Computed values

| Formula | System | Method | Remark | log10 of the uptake rate ratio of W(110) to SiOCH at 150 °C | log10 of the uptake rate ratio of W(110) to SiOCH at 250 °C | log10 of the uptake rate ratio of W(110) to SiOCH at 350 °C |
|---|---|---|---|---|---|---|
| bare W(110) versus methylated amorphous SiO2 (a model of SiOCH), with 2.8 Si-CH3 and 1.4 OH per nm² | initial uptake of tetrakis(dimethylamido)hafnium after the inhibitor acetic acid (100 Pa; a full layer wherever it stays), precursor at 10 Pa | transition-state theory on rev-vdW-DF2//r2SCAN+rVV10 (no better than guessing on published processes) | this method missed its lab check on sticking probabilities; first steps on ideal surfaces, not a film's selectivity; one patch of a glass that a learned potential made; the slab may have a lower form; this approach missed its lab check on selectivity; uptake on SiOCH is rough; uptake on W(110) is rough | -30.1 | -24.6 | -20.9 |